hexagonal HfTi2 (#191), double counting: fixed, bands: pbesol, kelvin: 600 by PBEsol+DMFT at 600 K with a fixed double counting, paramagnetic => charge gap of the paramagnetic DMFT solution 0.0 eV, mass enhancement m*/m from DFT+DMFT 1.19, linear specific-heat coefficient γ (DMFT, per f.u.) 7.5 mJ/(mol K²), largest persistent on-site moment along one axis in the paramagnetic DMFT solution 0.15 μ_B, largest DMFT instantaneous local moment m_inst along the spin quantisation axis 1.67 μ_B
hexagonal ZrTa2Ge3 (#187) by r²SCAN => volume 18.6 A^3/atom
monoclinic MgCoTe3 (#4) by r2SCAN+rVV10 => crystal density 5.78 g cm⁻³, formation energy ΔEcp relative to the most competing phases 98 meV/atom, atomization energy per atom 3.29 eV per atom, density of states at the Fermi energy 0.17 per eV per atom
La2Ni2Se5 (P21/m) by r2SCAN+rVV10 => crystal density 6.63 g cm⁻³, formation energy ΔEcp relative to the most competing phases 72 meV/atom, atomization energy per atom 4.93 eV per atom, density of states at the Fermi energy 0.17 per eV per atom